Calculated properties

| Formula | Symmetry | System | Functional | Remark | Result |
|---|---|---|---|---|---|
| perovskite cadmium titanate | Pnma | -0.8% strain applied along the [001] axis | evGW0@r2SCAN | - | strong-absorption onset (α = 10 μm⁻¹) 4.201 eV; R at 589 nm 17.13 %; RI at 589 nm 2.412; Im(ñ) at 589 nm 0.000; RI at 193 nm 1.651; Im(ñ) at 193 nm 1.320 |
| MnCu₂SiSSe₃ | Cm | - | LC-ωPBE | doubtful: the result may have an error that comes from the set-up or the analysis | strong-absorption onset (α = 10 μm⁻¹) 7.545 eV |